Within HSE06, a (0 0 1)-oriented MgNb2S4 surface (#58) (6.7-Å-thick slab) is found to have an electron affinity χ of 3.9 eV.

Within PBEsol, a (1 1 0)-oriented HfSnS3Se surface (#44) (15.6-Å-thick slab) is found to have an electron affinity χ of 5.4 eV.

a (1 0 0)-oriented MgZrTiO5 surface (#12) (10.0-Å-thick slab) was studied in rMS-RPBEl, where its electron affinity χ equals 4.0 eV.

An ultrathin sheet of Hf5SSe9 (#8) (1-layer) was studied in HSEsol, where its electron affinity χ equals 4.9 eV.

Within r²SCAN+rVV10, the (0 0 1) facet of Tl2CO3 (thallium carbonate) (#12) (6.4-Å-thick slab) is found to have an electron affinity χ of 2.3 eV.

Within TASK, the (010) surface of In2AlP3 (Cm) (18.3 Å film) is found to have an electron affinity χ of 3.7 eV.

Within r2SCAN, the (1 0 0) facet of orthorhombic calcium ferrate(IV) (5.3-Å-thick slab) is found to have an electron affinity χ of 5.3 eV.

A slab cut parallel to the (001) plane of PbCl2 (lead chloride) (~9 Å thick, outermost Cl replaced by F) was studied in r²SCAN+rVV10, where its electron affinity χ equals 2.3 eV.

An ultrathin sheet of YHSe2 (#11) (1-layer) was studied in r²SCAN+D3(BJ), where its electron affinity χ equals 4.1 eV.

Tl replacing Si in a sheet of ScSiSe3 (1 out of 8) was studied in r²SCAN+D3(BJ), where its electron affinity χ equals 5.3 eV.

Within r2SCAN, the (0 1 0) facet of PbHfO3 (lead hafnate) (#11) (5.1-Å-thick slab) is found to have an electron affinity χ of 2.1 eV.

a (0 1 0)-oriented Sr2UCu2S5 surface (#12) (5.9-Å-thick slab) was studied in HSE06 (remark: doubtful), where its electron affinity χ equals 3.5 eV.

An ultrathin sheet of InRhF6 (#12) (2-layer-thick film) was studied in HSE06+D3, where its electron affinity χ equals 5.0 eV.

Within HSE06, a (1 0 0)-oriented Rb2CdSnTe4 surface (#121) (4.4-Å-thick slab) is found to have an electron affinity χ of 3.4 eV.

Within PBEsol, the (1 0 0) facet of KMnCl3 (potassium manganese chloride) (#127) (10.3-Å-thick slab) (remark: not the ground state) is found to have an electron affinity χ of 4.3 eV.

Within r²SCAN-L, an ultrathin sheet of W2Mo3Se10 (#8) (1-layer) is found to have an electron affinity χ of 3.8 eV.

a (11-20)-oriented Al3BN2P2 surface (#156) (6.6-Å-thick slab) was studied in PBEsol, where its electron affinity χ equals 3.6 eV.

Within optB86b-vdW, an ultrathin sheet of Bi2SSe2 (#160) (1-layer) (remark: doubtful) is found to have an electron affinity χ of 5.5 eV.

Within HSE06, a (11-20)-oriented MgVN2 surface (#166) (8.7-Å-thick slab) (remark: doubtful) is found to have an electron affinity χ of 3.1 eV.

Within HSE06, an ultrathin sheet of GaSe (gallium selenide) is found to have an electron affinity χ of 3.5 eV.

a (1 0 0)-oriented CdHg2SeTe2 surface (#44) (9.0-Å-thick slab) was studied in HSE06, where its electron affinity χ equals 4.3 eV.

Within PBEsol+D3(BJ), the (001) surface of Sn2GeSi (P21/m) (14.0 Å film, hydrogen-capped) is found to have an electron affinity χ of 3.9 eV.

Within vdW-DF2, a (0 0 1)-oriented cotunnite-type manganese(II) fluoride surface (#62) (13.7-Å-thick slab) (remark: not the ground state) is found to have an electron affinity χ of 4.3 eV.

The (001) surface of BaAg2HfSe4 (I222) (12.7 Å film) was studied in PBEsol, where its electron affinity χ equals 3.9 eV.